Q: What does r²SCAN ΔSCF on r²SCAN+rVV10 geometries give for a surface O atom (bonded to 5 Al; 2.1 Å below the adsorbate-free surface's top heavy atom) beside reacted trisilylamine (split into H8NSi3 (on Al and O) and H (on Al)) on clean (0001) face of Al2O3 in the alpha phase (at a coverage of 0.73/nm²) (remark: its lab check passed, but had no case like this; other products may be lower)?
A: The O 1s BE (vs. E_vac of the adsorbate-free surface, one-point calibration to experiment) is 535.85 eV, the O 1s BE shift from the substrate signal is 0.51 eV, the O 1s initial-state shift vs. the substrate line is 0.60 eV and the relaxation contribution to the O 1s chemical shift with respect to the substrate peak is -0.09 eV.